crystal; space group; system; method; remark; formation energy [eV]
IrCo3Si2; Pmc21; neutral Co-on-Ir antisite, 24-atom cell, from the pure elements; LDA; doubtful: it includes the strain energy of another functional's geometry; 0.29
monoclinic Hf6NbC4N3; Cm; neutral vacant nitrogen site (Va_N) (site 2 of 3), 42-atom cell, chemical potentials of the pure elements; r2SCAN; doubtful: it includes the strain energy of another functional's geometry; 2.63
hexagonal Li10N3Br; P-6m2; neutral xenon in an interstitial position (Xe_i), 28-atom cell, chemical potentials of the pure elements; MS2; -; 3.79
rhombohedral KNaSr2Br6; R3; neutral vacant bromine site (Va_Br) (site 2 of 2), 30-atom cell, chemical potentials of the pure elements; r2SCAN; -; 4.47
cubic ZrPtIn; F-43m; neutral vacant platinum site (Va_Pt), 24-atom cell, chemical potentials of the pure elements; PBEsol+SOC; -; 3.04
rhombohedral TiSn3S7Se; R3m; neutral native selenium interstitial (Se_i), 24-atom cell, chemical potentials of the pure elements; PET-OMat-S+D3(BJ) (machine-learned potential); -; 0.96
triclinic Cd4Sn5GeO16; P-1; neutral vacant oxygen site (Va_O) (site 2 of 8), 52-atom cell, chemical potentials of the pure elements; PBEsol; doubtful: the cell isn't fully relaxed; 3.35
trigonal Ru2Rh; P-3m1; neutral carbon in an interstitial position (C_i), Rh-rich environment, 54 atoms per supercell; r2SCAN; -; 1.88
trigonal Cd5HgS3Se3; P3m1; neutral native cadmium interstitial (Cd_i), 36-atom cell, chemical potentials of the pure elements; r2SCAN; -; 0.72
monoclinic Al6N2P3As; Cm; neutral lithium in an interstitial position (Li_i), 36-atom cell, chemical potentials of the pure elements; r²SCAN+D4; -; 0.64
trigonal Ca3Cu2Ni2As4; P-3m1; neutral vacant nickel site (Va_Ni), 33-atom cell, chemical potentials of the pure elements; PET-OMat-S (machine-learned potential); -; 1.24
trigonal Ba2Ag; P31m; neutral vacant barium site (Va_Ba) (4-fold site), Ba-rich environment, 27 atoms per supercell; PET-MAD-S 1.6 (machine-learned potential); -; 0.93
Rb2Cd2SSe2; C2/m; neutral Cd vacancy, 28-atom cell, from the pure elements; PBEsol; doubtful; 3.15
H2Ti6O13; C2/m; neutral H vacancy, 42-atom cell, from the pure elements; PBEsol; -; 3.23
Nb3Mo3CN5; P3m1; neutral N vacancy (site 5 of 5), 48-atom cell, from the pure elements; HSE06; doubtful: it includes the strain energy of another functional's geometry; 1.98
In5AlPSb5; P1; neutral P-on-Sb antisite (site 2 of 5), 36-atom cell, from the pure elements; r²SCAN+D3(BJ); -; -0.09